formula; case; functional; remark; result
inward migration of B at the (100) surface of ferromagnetic Ni; 1.8 × 10¹⁴ B atoms/cm², from the preferred adsorption site to the preferred site up to 2.15 Å below the surface; BEEF-vdW + harmonic transition-state theory on rescaled rev-vdW-DF2 geometries and vibrations; not checked against measurements; "base-10 logarithm of the rate constant in s⁻¹ at 200 °C 4.5; base-10 logarithm of the rate constant in s⁻¹ at 300 °C 6.0; base-10 logarithm of the rate constant in s⁻¹ at 400 °C 7.1"
near-surface diffusion of atomic B into the Cu(100) slab; 1.7 B nm⁻², initial state: lowest-energy site ≤ 2.15 Å deep, final state: lowest-energy site 2.15–4.3 Å deep; rev-vdW-DF2 + harmonic transition-state theory; "not checked against measurements; a host atom moved far off its site; metastable, as a structure with a displaced host atom lies lower; a whole plane shifted sideways, so it may depend on the slab's size"; "base-10 logarithm of the rate constant in s⁻¹ at 200 °C 3.9; base-10 logarithm of the rate constant in s⁻¹ at 300 °C 5.4; base-10 logarithm of the rate constant in s⁻¹ at 400 °C 6.5"
amorphous Ta2O5; reaction Ta-O + HBr → Ta-Br + H-O of one molecule with one Ta-O bond, at one 1.9 Å bond picked for a low transition state and for a low product, with the attacked Ta bonded to 5 O, and the leaving O to 2 Ta at an angle of 147° to the bond; transition-state theory on r2SCAN+rVV10; "not checked against measurements; a learned potential made the glass; may be several orders of magnitude too high; the search is unsure in glasses with a metal; the attacked bond doesn't fully break; no tunnelling or back reaction"; "log10 rate coefficient (s⁻¹, molecule already at the bond, 25 °C) 9.4; log10(r/s⁻¹) for the per-bond rate r at 25 °C and an equilibrium gas pressure of 1 bar -5.5"
F penetration into Ti5Si3(0001) (Si/Ti termination); 2.1 F nm⁻², initial state: lowest-energy site ≤ 2.15 Å deep, final state: lowest-energy site 2.15–4.3 Å deep; rev-vdW-DF2 + harmonic transition-state theory; "not checked against measurements; not fully relaxed"; "base-10 logarithm of the rate constant in s⁻¹ at 200 °C -5.8; base-10 logarithm of the rate constant in s⁻¹ at 300 °C -2.6; base-10 logarithm of the rate constant in s⁻¹ at 400 °C -0.3"
inward transport of Si at the Al-terminated γ-TiAl(110) surface; indices of the four-atom cell, 1.5 Si atoms/nm², from its most stable site on the surface to that up to 2.15 Å deep; rev-vdW-DF2 + harmonic transition-state theory; "not checked against measurements; metastable, as a structure with a displaced host atom lies lower; a whole plane shifted sideways, so it may depend on the slab's size; a lower route may have been missed; rough, as the saddle is mainly a motion of other atoms; the saddle leads to a state with a displaced host atom"; "base-10 logarithm of the rate constant in s⁻¹ at 200 °C -8.4; base-10 logarithm of the rate constant in s⁻¹ at 300 °C -4.8; base-10 logarithm of the rate constant in s⁻¹ at 400 °C -2.3"
Si4O5N2 (amorphous); reaction Si-N + HBr → Si-Br + H-N of one molecule with one Si-N bond, breaking one 1.62 Å bond, chosen for its low saddle-point energy, between an attacked Si with 4 N ligands and a leaving N linking 2 Si at an angle of 142°; transition-state theory on r2SCAN+rVV10; "not checked against measurements; a learned potential made the glass; may be several orders of magnitude too high; the highest of 2 saddles; the attacked bond doesn't fully break; no tunnelling or back reaction"; "log10 rate coefficient (s⁻¹, molecule already at the bond, 25 °C) 8.2; log10(r/s⁻¹) for the per-bond rate r at 25 °C and an equilibrium gas pressure of 1 bar 7.8"
near-surface diffusion of atomic H into the Mo(100) slab; depth window 0–2.15 Å → 2.15–4.3 Å for the most weakly bound of 10.1 H nm⁻² (8/cell), between the most stable sites of each window, other adatoms on the surface, no tunneling; BEEF-vdW + harmonic transition-state theory on rescaled rev-vdW-DF2 geometries and vibrations; not checked against measurements; "base-10 logarithm of the rate constant in s⁻¹ at 200 °C 9.2; base-10 logarithm of the rate constant in s⁻¹ at 300 °C 9.9; base-10 logarithm of the rate constant in s⁻¹ at 400 °C 10.4"
inward diffusion of F at the Si/Ti-terminated TiSi(210) surface; axes b < c < a, 1.0 F atoms/nm², from its most stable site on the surface to that up to 2.15 Å deep; rev-vdW-DF2 + harmonic transition-state theory; not checked against measurements; "base-10 logarithm of the rate constant in s⁻¹ at 200 °C -21.0; base-10 logarithm of the rate constant in s⁻¹ at 300 °C -15.3; base-10 logarithm of the rate constant in s⁻¹ at 400 °C -11.2"
porous organosilica glass (SiCOH) with Me/Si = 2/3 (simulation cell: Si27C18O45H54); reaction Si-CH3 + CH3OH → Si-OCH3 + CH4 of one molecule with one Si-CH3 bond, one bond chosen for a low TS, 1.84 Å long, coordination 3 O + 1 C at the attacked Si and 3 H + 1 Si at the leaving C, angles to the bond at that C 110°, 111°, 111°; transition-state theory on r2SCAN+rVV10; "not checked against measurements; the glass is a bond-switching model; may be several orders of magnitude too high; no tunnelling or back reaction"; "log10 rate coefficient (s⁻¹, molecule already at the bond, 25 °C) -20.4; log10(r/s⁻¹) for the per-bond rate r at 25 °C and an equilibrium gas pressure of 1 bar -20.5"
a-C:H with a hydrogen content of 36 at.% (simulation cell C96H54); reaction C-C + HBr → C-Br + H-C of one molecule with one C-C bond, for one 1.58 Å bond taken as typical, between an attacked C with 2 H and 2 C nearest neighbours and a leaving C with 1 H and 3 C at 101°, 106° and 113° to the bond; transition-state theory on r2SCAN+rVV10; "not checked against measurements; the glass is a bond-switching model; may be several orders of magnitude too high; the highest of 2 saddles; no tunnelling or back reaction"; "log10 rate coefficient (s⁻¹, molecule already at the bond, 25 °C) -14.4; log10(r/s⁻¹) for the per-bond rate r at 25 °C and an equilibrium gas pressure of 1 bar -35.9"
phosphosilicate glass with one P to eight Si (modelled as Si32P4O74); reaction Si-O + CH3OH → Si-OCH3 + H-O of one molecule with one Si-O bond, at one 1.63 Å bond picked for a low transition state, with the attacked Si bonded to 4 O, and the leaving O to 1 P and 1 Si at an angle of 155° to the bond; transition-state theory on r2SCAN+rVV10; "not checked against measurements; the glass is a bond-switching model; may be several orders of magnitude too high; rough, as the saddle's unstable mode wasn't resolved; no tunnelling or back reaction"; "log10 rate coefficient (s⁻¹, molecule already at the bond, 25 °C) 1.1; log10(r/s⁻¹) for the per-bond rate r at 25 °C and an equilibrium gas pressure of 1 bar -1.1"
amorphous Si46N32C26H28 (SiCN:H, [H] = 21 at.%); reaction Si-N + H2 → Si-H + H-N of one molecule with one Si-N bond, at one Si–N bond (1.87 Å) chosen for its low-lying transition state, where the attacked Si has 3 N and 1 C neighbors and the leaving N has 3 Si, at 108° and 133° to the bond; transition-state theory on r2SCAN+rVV10; "not checked against measurements; the glass is a bond-switching model; this glass's gap and easiest reactions may be those of defects; may be several orders of magnitude too high; no tunnelling or back reaction"; "log10 rate coefficient (s⁻¹, molecule already at the bond, 25 °C) 10.3; log10(r/s⁻¹) for the per-bond rate r at 25 °C and an equilibrium gas pressure of 1 bar -15.0"
amorphous SiOₓ with x = 1.75 (modelled as Si40O70); reaction Si-O + H2 → Si-H + H-O of one molecule with one Si-O bond, at one 1.65 Å bond picked for a low transition state, with the attacked Si bonded to 3 O and 1 Si, and the leaving O to 2 Si at an angle of 135° to the bond; transition-state theory on r2SCAN+rVV10; "not checked against measurements; the glass is a bond-switching model; may be several orders of magnitude too high; no tunnelling or back reaction"; "log10 rate coefficient (s⁻¹, molecule already at the bond, 25 °C) -23.5; log10(r/s⁻¹) for the per-bond rate r at 25 °C and an equilibrium gas pressure of 1 bar -26.0"
outward diffusion of O at the Si-terminated tetragonal WSi2(112) surface; the most weakly bound atom of an adsorbed layer of 4.8 O atoms/nm² (4 per cell), with the others left on the surface, from its most stable site 2.15 to 4.3 Å deep to that up to 2.15 Å deep; r2SCAN+rVV10 + harmonic transition-state theory on rescaled rev-vdW-DF2 geometries and vibrations; "not checked against measurements; a lower route may have been missed"; "base-10 logarithm of the rate constant in s⁻¹ at 200 °C 5.1; base-10 logarithm of the rate constant in s⁻¹ at 300 °C 6.5; base-10 logarithm of the rate constant in s⁻¹ at 400 °C 7.5"
inward N diffusion at stepped Rh(211); 1.4 × 10¹⁴ N atoms/cm², from the preferred adsorption site to the preferred site up to 2.15 Å below the surface; BEEF-vdW + harmonic transition-state theory on rescaled rev-vdW-DF2 geometries and vibrations; the same calculation in rev-vdW-DF2 missed its lab check; "base-10 logarithm of the rate constant in s⁻¹ at 200 °C -2.5; base-10 logarithm of the rate constant in s⁻¹ at 300 °C 0.2; base-10 logarithm of the rate constant in s⁻¹ at 400 °C 2.1"
LaAlO3 (amorphous); reaction Al-O + NH3 → Al-NH2 + H-O of one molecule with one Al-O bond, at a 1.76 Å scissile bond chosen as representative, where the attacked aluminum has 4 O ligands and the leaving oxygen binds 2 Al and 1 La at 120° and 134° to the bond; transition-state theory on r2SCAN+rVV10; "not checked against measurements; a learned potential made the glass; other bonds change too; the search is unsure in glasses with a metal; the attacked bond doesn't fully break; no tunnelling or back reaction"; "log10 rate coefficient (s⁻¹, molecule already at the bond, 400 °C) 12.7; log10(r/s⁻¹) for the per-bond rate r at 400 °C and an equilibrium gas pressure of 1 bar -10.0; log10 rate coefficient (s⁻¹, molecule already at the bond, 900 °C) 13.0; log10(r/s⁻¹) for the per-bond rate r at 900 °C and an equilibrium gas pressure of 1 bar -3.7"
N migration toward the Al/Ni-terminated (110) face of NiAl from just beneath it; least strongly bound atom of the N adlayer (5.7 nm⁻², 4 per cell), from its lowest-energy site within 2.15 Å below the surface to its lowest-energy adsorption site, other adatoms remaining on the surface; BEEF-vdW + harmonic transition-state theory on rescaled rev-vdW-DF2 geometries and vibrations; not checked against measurements; "base-10 logarithm of the rate constant in s⁻¹ at 200 °C 3.0; base-10 logarithm of the rate constant in s⁻¹ at 300 °C 4.7; base-10 logarithm of the rate constant in s⁻¹ at 400 °C 6.0"
outward diffusion of S at the Si-terminated MnP-type RhSi(011) surface; axes b < a < c, 1.3 S atoms/nm², from its most stable site 2.15 to 4.3 Å deep to that up to 2.15 Å deep; BEEF-vdW + harmonic transition-state theory on rescaled rev-vdW-DF2 geometries and vibrations; "not checked against measurements; a whole plane shifted sideways, so it may depend on the slab's size; a lower route may have been missed; rough, as the saddle is mainly a motion of other atoms; the saddle leads to a state with a displaced host atom"; "base-10 logarithm of the rate constant in s⁻¹ at 200 °C -4.4; base-10 logarithm of the rate constant in s⁻¹ at 300 °C -1.3; base-10 logarithm of the rate constant in s⁻¹ at 400 °C 0.8"
outward diffusion of fluorine at the Si/Ti-terminated C54-TiSi2(131) surface; axes a < b < c, the most weakly bound atom of an adsorbed layer of 5.4 F atoms/nm² (4 per cell), with the others left on the surface, from its most stable site 2.15 to 4.3 Å deep to that up to 2.15 Å deep; RPBE + harmonic transition-state theory on rescaled rev-vdW-DF2 geometries and vibrations; "not checked against measurements; metastable, as a structure with a displaced host atom lies lower; the saddle leads to a state with a displaced host atom"; "base-10 logarithm of the rate constant in s⁻¹ at 200 °C -0.5; base-10 logarithm of the rate constant in s⁻¹ at 300 °C 1.8; base-10 logarithm of the rate constant in s⁻¹ at 400 °C 3.5"